PBEsol with a finer k-mesh on r2SCAN+rVV10 geometries gives a shorted metal/ferroelectric/metal capacitor with a tetragonal PbTiO$_{3}$ (001) film (space group P4mm) between a SrO-ended SrRuO$_{3}$(001) bottom contact and a Pd(001) top contact (17 cation planes thick, ending in TiO2, cubic perovskite SrRuO3 and fcc Pd strained to fit the film, abrupt single-domain model, at the bottom electrode) (remark: the same calculation in r2SCAN+rVV10 missed its lab check; sensitive to spin; a band edge is near the Fermi level in r2SCAN+rVV10, so carriers may spill into the film; carriers spilled into the film in r2SCAN+rVV10, so barriers and fields reflect a pinned band edge, not the interface; includes any change in the interface's bonding) an n-type SBH difference between polarization states (away from minus toward the electrode) of 1.37 eV.

HSE06 ΔSCF gives a Zn atom (bonded to 4 O at 1.98 to 2.22 Å; 2.5 Å from the defect's centre; 1.2 Å into the amorphous Al2O3 from the interface) at N on O's site with added H (charge +5; spin moment 1 μB; 1.1 Å into the amorphous InGaZn4O7 from the interface) in a stack of amorphous Al2O3 on amorphous InGaZn4O7 (remark: atoms' shifts narrowly missed their lab check; one small model of the interface; the mean of any spin-split line; includes a wider rearrangement of the stack; atoms move off their sites; includes this model's interface dipole) a Zn 2p CLS vs. mean BE inside defect-free a-InGaZn$_{4}$O$_{7}$ of 2.12 eV.

r2SCAN ΔSCF on r2SCAN+rVV10 geometries predicts that a C atom (bonded to 3 H and C; one of 4 alike) of intact adsorbed Zr(NEtMe)4 on uncovered (111) face of copper (coverage = 0.67/nm2) (remark: not checked against measurements) has an initial-state part of the C 1s shift (relative to C bonded to 3 H and C in gaseous Zr(NEtMe)4, after adding the adsorbate-free surface's work function) of 1.36 eV.

PBEsol ΔSCF on r2SCAN+rVV10 geometries predicts that a surface Ir atom (bonded to 9 Ir, and to Cl of the adsorbate; 0.1 Å above the adsorbate-free surface's top heavy atom; one of 2 alike) beside intact adsorbed InCl3 on uncovered (111) face of iridium (coverage = 0.98/nm2) (remark: its lab check passed, but had no case like this; at best metastable, as a reacted form is lower) has an Ir 4f7/2 core-level binding energy relative to E$_{F}$ (calibrated against one experimental peak) of 60.62 eV and a ΔBE(Ir 4f7/2) vs. the substrate peak of -0.19 eV.

PBEsol on r2SCAN geometries predicts that Sc dissolved in hexagonal titanium [P6$_{3}$/mmc, No. 194] (remark: the same calculation in r2SCAN missed its lab check on differences between solutes; this route is in doubt) has an equilibrium activation enthalpy of vacancy-assisted diffusion, with its most stable site as the zero of energy of 2.63 eV.

HSE06-D3//r2SCAN+rVV10 gives GeH4 adsorbed on chlorinated rutile TiO2(110), with 2.6 terminal Cl and 2.6 bridging Cl per nm² (coverage 0.87 per nm², intact) (remark: not checked against measurements; depends on the slab's thickness; at best metastable, as a reacted form is lower in r2SCAN+rVV10) an electronic adsorption energy ΔE$_{ads}$, exothermic negative of -0.70 eV.

DD-PBE0 gives Si self-diffusion in bulk diamond-cubic Si (charge 0) (remark: not checked against measurements; not relaxed in its magnetic state) a migration barrier of the Si vacancy of 0.33 eV.

HSE06 on r2SCAN geometries predicts that an O atom (neighbours Ga at 1.82 Å (which has 5 O), In at 2.08 Å (5 O), In at 2.27 Å (5 O); 3.35 Å from the defect) at an O vacancy with one H 2.7 Å away (charge 0; as H on metal; the missing O was bonded to 2 In and 2 Ga; the metals nearest to the vacant site are In at 1.9 Å, Ga at 2.1 Å, In at 2.2 Å, Ga at 2.5 Å and Ga at 3.6 Å) in amorphous In-Ga oxide (In:Ga = 2:1) (remark: a learned potential made the glass; this form is never the stable one in HSE06) has a N$_{s}$↑ − N$_{s}$↓ in the atom's PAW sphere of 0.004 electrons and a n$_{p}$↑ − n$_{p}$↓ within the atomic PAW sphere of 0.034 electrons.

HSE06 ΔSCF predicts that a Hf atom (bonded to 6 O at 1.90 to 2.42 Å; 2.1 Å from the defect's centre; 1.5 Å into the monoclinic HfO2 from the interface) at an O vacancy (charge 0; 3.4 Å into the monoclinic HfO2 from the interface) in a stack of m-HfO$_{2}$(001) on a-SiO$_{2}$ (remark: atoms' shifts narrowly missed their lab check; one small model of the interface; the frozen core made Hf's shifts 21% too large in test molecules) has a Hf 4f XPS peak shift on the binding-energy scale, measured from the mean position inside the defect-free monoclinic-phase HfO$_{2}$ of -0.99 eV.

HSE06 on r2SCAN geometries predicts that a-SiOₓ, x = 1.75, with a single La interstitial (+2 charge state, Fermi level at the middle of the gap, averaged over supercells using the most stable site in each) (remark: not checked against measurements; the glass is a bond-switching model) has a formation energy with μ_La set to the energy of an isolated La atom of -3.06 eV.

rev-vdW-DF2 gives MoO$_{2}$* dissociation to MoO* + O* over Si-precovered, Si-terminated tetragonal MoSi$_{2}$(112) (16.9 adatoms/nm²) (1.24 nm² surface supercell) (remark: this method missed its lab check on clean surfaces' barriers; the layer has a lower arrangement that the search missed; the barrier may be far too high, as the path may not begin at the reactant's lowest pose; the saddle has no imaginary mode on a rigid slab; the surface itself rearranges; counts from the reactant's rearranged layer; the clean surface was searched harder than the layer) an E$_{TS}$(covered) − E$_{TS}$(clean), both relative to the gas phase of -1.04 eV.

DLPNO-CCSD(T)/CBS//B3LYP-D4 plus ωB97M-V/SMD solvation predicts that Si-O bond breaking by H2O in the water-solvated Si(OSiH$_{3}$)F$_{2}$-OSiH$_{3}$ cluster model of SiO$_{2}$ (1 further explicit water, in pure water, an alternative to the lowest path found, associative path) (remark: this method missed its lab check) has an effective activation Gibbs energy at 25 °C (maximum rise above the lowest preceding minimum, reactants included) of 89.1 kJ/mol.

RPBE gives Cl substituted for Si at the coincidence interface of tetragonal MoSi$_{2}$(110) and the N-terminated wurtzite AlN(000-1) surface (solute coverage 1 atom per 0.71 nm², 4:9 coincidence cell, 0.1° rotation, AlN strained -2.8% and -3.1%) (remark: not checked against measurements; an idealized interface, with no sites tried inside the AlN) an energy of the solute at its most stable segregation site minus that on a substitutional site in bulk MoSi$_{2}$ of -2.53 eV.

RPBE predicts that Mo→Al substitution (Mo in place of Al) at the Σ3 (111)[1-10] symmetric tilt GB in CsCl-structure IrAl (solute coverage of one atom per 0.62 nm²) (remark: not checked against measurements; the fracture surfaces are metastable) has an effect of solute on work of separation, per solute atom, Rice-Wang (positive = cohesion-enhancing, negative = embrittling), ground-state solute site on either fracture surface of 0.35 eV.

binary-encounter-Bethe (BEB) theory on G0W0 levels//ωB97X-D3(BJ) gives gaseous TiCp2Cl (name: chlorobis(cyclopentadienyl)titanium) (remark: not checked against measurements) a peak total electron-impact ionisation cross-section of 31.7 Å² and an E(σ$_{max}$) for electron-impact ionization of 71 eV.

rev-vdW-DF2//r2SCAN+rVV10 predicts that the etch step CCl4(g) → CCl3 (on 1 Si) + Cl (on 1 Si), where the CCl3 is held only through its Cl, with no bond from its C to the surface (CCl4 breaking its C-Cl bond) on adsorbate-free 4H-SiC(11-20) (surface unit cell of 1.07 nm²) (remark: not checked against measurements; a far lower form of the product probably exists) has a transition-state energy relative to the final state, E$_{TS}$ − E$_{FS}$ of 0.00 eV.

r2SCAN+rVV10 gives Sr replacing Mg (SrMg) in tetragonal ZnMgSe$_{2}$ [P-4m2, No. 115] (ordered phase of the alloy) a net atomic charge of Sr from Bader analysis, defect charge state 0 of 1.48 e.

r2SCAN+rVV10 gives monoclinic P21/c ZrO$_{2}$ (001) sandwiched between N-terminated TiN(111) electrodes under short-circuit conditions (8 cation planes thick, clamped to the polar phase's lattice, twofold axis a along the polar phase's long axis, rock-salt TiN strained to fit the film, abrupt single-domain model, planes counted from an interface, mean of both sides) (remark: not checked against measurements; the film didn't stay uniform, so its phase and any polarization are only the starting ones; an electrode reconstructed) an average cation Bader charge in cation layer 1 of 2.62 e, an average cation Bader charge in cation layer 2 of 2.67 e, an average cation Bader charge in cation layer 3 of 2.67 e and an average cation Bader charge in cation layer 4 of 2.67 e.

RPBE//rev-vdW-DF2 predicts that the dissociation step *RuH(PF$_{3}$)$_{3}$ → *RuH(PF$_{3}$)$_{2}$ + *PF$_{3}$ on the (110) facet of RuAl terminated by both Al and Ru (remark: an earlier saddle may be higher) has an E$_{TS}$ − E$_{IS}$, with the adsorbed reactant as initial state of 0.26 eV.

hybrid DFT (HSE06) predicts that interstitial H near the interface of ZrO2/SiO2 on Si(001) (1.4 Å into the amorphous ZrO2 from interface 3, the second interface of SiO2 with ZrO2, bonded to 1 O at charge +1, bonded to 2 Zr at charge -1) (remark: one site in one model; one charge is only metastable; the H stays a proton, with its electrons on the stack's own atoms; this method missed its lab check; includes rebonding) has an energy level above the valence band of silicon for a vertical change of charge state from 0 to +1 of 0.43 eV, a Franck-Condon relaxation energy in charge state +1 after the vertical transition from 0 of 0.93 eV and a 1D configuration coordinate offset ΔQ, charge states +1/0 of 3.7 amu^½ Å.

r2SCAN+rVV10 predicts that the polar Pca2₁ phase of Hf$_{0.75}$Zr$_{0.25}$O$_{2}$ with 3.12 cat.% Ge (zero external stress, one special quasi-random Hf$_{23}$Zr$_{8}$GeO$_{64}$ cell, domain-wall-free switching with interchange of the spacer and polar layers) (remark: this method missed its lab check; another path to the same state is lower; real films switch at far lower fields) has a forward intrinsic coercive field (maximum-slope estimate from the switching path) of 14.0 MV/cm and an intrinsic coercive field from the maximum slope of the switching path, backward of 14.2 MV/cm.

PBEsol ΔSCF on HSE06 geometries gives a Hf atom (bonded to 1 H at 1.99 Å and 6 O at 2.09 to 2.20 Å; bonded to the added H; 1.4 Å into the amorphous HfO2 from the interface) at an O vacancy with added H (charge -1; 0.3 Å into the amorphous HfO2 from the interface) in a stack of amorphous HfO2 on amorphous Al2O3 (remark: atoms' shifts narrowly missed their lab check; one small model of the interface; includes a wider rearrangement of the stack; the frozen core made Hf's shifts 21% too large in test molecules) a Hf 4f BE shift vs. the same atom without the defect of -0.43 eV, a Hf 4f binding-energy shift excluding final-state screening, vs. the same atom with no defect of -0.03 eV and a final-state contribution to the Hf 4f core-level shift relative to the same atom without the defect of -0.40 eV.

DFT (LDA) gives ferroelectric Pca21-phase HfO$_{2}$ with uncompensated V_O (1.56% of O sites) ((001)-oriented film under 0% in-plane biaxial strain, Hf$_{32}$O$_{63}$ cell, homogeneous polarization reversal in which the polar layers become spacers and the spacers become polar) (remark: the same calculation in r2SCAN+rVV10 missed its lab check; real films switch at far lower fields) a forward intrinsic coercive field (maximum-slope estimate from the switching path) of 18.9 MV/cm and an intrinsic coercive field from the maximum slope of the switching path, backward of 17.4 MV/cm.

LAK on r2SCAN geometries gives an O atom (bonded to 2 Ga and 2 Zn; 2.78 Å from the defect) at interstitial H (charge +1; as a hydroxyl; nearest metals Zn at 2.3 Å, Ga at 2.3 Å, Zn at 2.8 Å, Ga at 2.9 Å and Ga at 3.0 Å) in a-In–Ga–Zn–O with cation ratio In:Ga:Zn = 1:3:2 (remark: such values missed their lab check; a learned potential made the glass; includes a lasting rearrangement of the glass) a ¹⁷O quadrupole coupling C_Q (eQV_zz/h) of -2.03 MHz.

G0W0@ωB97X-D3(BJ)//ωB97X-D3(BJ) predicts that gaseous SnF4(thf) (name: tetrafluoro(tetrahydrofuran)tin) (remark: not checked against measurements) has a binding energy of occupied level 2, counted from the highest, with levels of like energy grouped of 13.4 eV, a binding energy of occupied level 3, counted from the highest, with levels of like energy grouped of 13.7 eV, a binding energy of occupied level 4, counted from the highest, with levels of like energy grouped of 13.9 eV, a binding energy of occupied level 5, counted from the highest, with levels of like energy grouped of 13.9 eV, a binding energy of occupied level 6, counted from the highest, with levels of like energy grouped of 14.3 eV and a binding energy of occupied level 7, counted from the highest, with levels of like energy grouped of 14.7 eV.

ωB97M-V/SMD//B3LYP-D4 predicts that the second transition state in the aqueous oxidation of the Si-H bond of Si(SiH3)F2-H (a cluster model of silicon) by H2SO5 (3 further explicit waters, etchant at 1 mol/L, its parts already together, multistep oxidation; at this point: H-O forms, Si-H breaks, O-O breaks and H transfer) has a Wiberg bond index of the Si–H bond to the leaving group of 0.59, an IAO-derived charge of the silicon center of 1.38 e and an intrinsic atomic orbital (IAO) charge of the departing hydrogen of -0.23 e.

DFT (r2SCAN) predicts that Sn interstitial in hydrogenated amorphous silicon (a-Si:H, 10 at.% H) (averaged over cells with only the lowest-energy site of each counted) (remark: not checked against measurements; a learned potential made the glass; a charge between them is left out, as it didn't stay on the guest) has an ε(+2/0) − E$_{v}$ of 0.25 eV.

RPBE on rescaled r2SCAN geometries gives C interstitial migration in tetragonal iridium dioxide [P4$_{2}$/mnm, No. 136] (at the energy minimum C displaces one O atom and sits on its lattice site) (remark: not checked against measurements) an E$_{m}$ (3D diffusion, without ZPE) of 2.22 eV and a migration energy E$_{m}$ for three-dimensional diffusion including r2SCAN ZPE of 2.19 eV.

harmonic transition-state theory on optB88-vdW//rev-vdW-DF2 gives CH$_{3}$CH$_{2}$OH* → CH$_{3}$CHOH* + H*, Ru(0001), 1.9 chd nm⁻² precoverage (1.59 nm² cell, chd: 1,3-cyclohexadiene) (remark: the same calculation in rev-vdW-DF2 missed its lab check on clean surfaces' barriers; any barrier to entering the layer is left out) a log10 of the unblocked reaction probability per gas-surface encounter at 300 °C (no blocking by the layer) of -3.5.

r2SCAN-D4/SMD//B3LYP-D4 gives the aqueous cleavage of the In-O bond of In(OH)2(H2O)-OSn(OH)3 (a cluster model of an oxide of In, Ga, Zn or Sn, such as IGZO or ITO) by HF with H3O⁺ (explicit solvation by 3 extra waters, 1 molar etchant in preassociated form, bond from metal to entering group formed first) (remark: this method missed its lab check; the metal has fewer neighbors than in many solids, so may react far more easily than its film; the metal may hold too few waters; ωB97M-V's barriers on metals are below measured ones; forms with a further bridge, which can be much lower, were left out) an effective activation Gibbs energy at 25 °C (maximum rise above the lowest preceding minimum, reactants included) of 45.8 kJ/mol and a decadic logarithm of the Eyring–Polanyi rate per bond in s⁻¹ at 25 °C with the pre-formed etchant complex at 1 mol dm⁻³ of 4.8.

r2SCAN-D4/SMD//B3LYP-D4 gives the aqueous oxidation of the Ge-Ge bond of GeH3-GeH3 (a cluster model of germanium) by ClO⁻ (3 further explicit waters, etchant at 1 mol/L, one-step oxidation) (remark: this method missed its lab check; the change with temperature is unreliable; only the oxidant's O transfer was searched, and its Cl transfer may be much faster; ωB97M-V's barriers for Ge and SiGe are far above those from measured etch rates) a base-10 logarithm of the per-bond Eyring rate in s⁻¹ at 80 °C and an etchant concentration of 1 mol L⁻¹ of -1.4.

PBEsol ΔSCF on r2SCAN+rVV10 geometries predicts that an F atom (bonded to Ta, and to Si of the surface) of intact adsorbed TaF5 on clean NiSi(010) slab (Miller indices referred to the Pnma cell with b shortest) (coverage = 0.89/nm2) (remark: not checked against measurements; the thin slab distorts; the surface is metastable, as it has a lower form; partly dissociated, with a bond stretched by over 18%; at best metastable, as a reacted form is lower) has a ΔE$_{B}$(F 1s) + Φ(adsorbate-free surface), relative to the average over 5 F bonded to Ta in gaseous TaF$_{5}$ of -2.27 eV.